DFT results

[ωB97M-V//ωB97X-D3(BJ)] gas-phase dissociative ionization e⁻ + SH(NMe2) → S(NMe2)⁺ + H + 2 e⁻ (remark: not checked against measurements): thermochemical threshold energy at 0 K = 10.62 eV
[CCSD(T)//ωB97X-D3(BJ)] appearance of O⁺ from gaseous TeO2(OH) under electron impact (co-products: TeO(OH) + 2 e⁻) (remark: not checked against measurements): thermochemical threshold energy at 0 K = 16.04 eV
[r2SCAN-D4//ωB97X-D3(BJ)] the gas-phase ion-pair formation e⁻ + NEt → C2H5⁻ + N⁺ + e⁻, parent molecule: ethylnitrene (remark: not checked against measurements): thermochemical threshold energy at 0 K = 18.31 eV
[ωB97M-V//ωB97X-D3(BJ)] gas-phase dissociative electron attachment e⁻ + Co(CO)(NO)(NCMe) → Co(CO)(NCMe) + NO⁻, NCMe: acetonitrile (remark: not checked against measurements; the double hybrid and the other functionals disagree; spin-contaminated): thermochemical threshold energy at 0 K = 1.37 eV
[ωB97M-V//ωB97X-D3(BJ)] gas-phase dissociative electron attachment e⁻ + SnH3(NMe2) → SnH3 + NMe2⁻ (remark: not checked against measurements): thermochemical threshold energy at 0 K = 2.05 eV
[PBE0-D3(BJ)//ωB97X-D3(BJ)] dipolar dissociation (DD) channel e⁻ + V(NH2)4 → [NH2]⁻ + [V(NH2)3]⁺ + e⁻ (gas phase) (remark: not checked against measurements): thermochemical threshold energy at 0 K = 9.55 eV
[ωB97M-V//ωB97X-D3(BJ)] the gas-phase ion-pair formation e⁻ + Ni(CO)2(N2) → Ni(CO)(N2)⁻ + CO⁺ + e⁻ (remark: not checked against measurements; the double hybrid and the other functionals disagree): thermochemical threshold energy at 0 K = 15.12 eV
[B2GP-PLYP-D3(BJ)//ωB97X-D3(BJ)] gas-phase ion-pair formation e⁻ + SiF3(OiPr) → SiF3⁻ + OiPr⁺ (rearranged) + e⁻ (remark: not checked against measurements): thermochemical threshold energy at 0 K = 8.76 eV
[r2SCAN-D4//ωB97X-D3(BJ)] appearance of Cl⁺ from gaseous MoH2Cl4 under electron impact (co-products: MoH2Cl3 + 2 e⁻) (remark: not checked against measurements; the neutral has a lower form): thermochemical threshold energy at 0 K = 15.18 eV
[B2GP-PLYP-D3(BJ)//ωB97X-D3(BJ)] gas-phase dissociative ionization e⁻ + MoO2Me → MoO2⁺ + CH3 + 2 e⁻ (remark: not checked against measurements; spin-contaminated): thermochemical threshold energy at 0 K = 11.63 eV
[B2GP-PLYP-D3(BJ)//ωB97X-D3(BJ)] gas-phase EI fragmentation pathway ZnCl2(CO) + e⁻ → [ZnCl2]⁺ + CO + 2e⁻ (remark: not checked against measurements): thermochemical threshold energy at 0 K = 11.87 eV
[ωB97M-V//ωB97X-D3(BJ)] appearance of O⁺ from gaseous PtOCl under electron impact (co-products: PtCl + 2 e⁻) (remark: not checked against measurements; a ground state's spin is unsure; spin-contaminated): thermochemical threshold energy at 0 K = 17.39 eV
[r2SCAN-D4//ωB97X-D3(BJ)] the gas-phase dissociative electron attachment e⁻ + InI → In + I⁻ (remark: not checked against measurements): thermochemical threshold energy at 0 K = 0.26 eV
[PBE0-D3(BJ)//ωB97X-D3(BJ)] gas-phase dissociative electron attachment e⁻ + C6F5 → C6F4 (SMILES Fc1c#cc(F)c(F)c1F) + F⁻, parent molecule: pentafluorophenyl radical (remark: not checked against measurements): thermochemical threshold energy at 0 K = 0.86 eV
[PBE0-D3(BJ)//ωB97X-D3(BJ)] the gas-phase dissociative electron attachment e⁻ + SbH2Cl → SbH2⁻ + Cl (remark: not checked against measurements): thermochemical threshold energy at 0 K = 1.91 eV
[PBE0-D3(BJ)//ωB97X-D3(BJ)] the gas-phase dissociative ionization e⁻ + InCl3(py) → InCl3⁺ + pyridine + 2 e⁻, py: pyridine (remark: not checked against measurements): thermochemical threshold energy at 0 K = 12.22 eV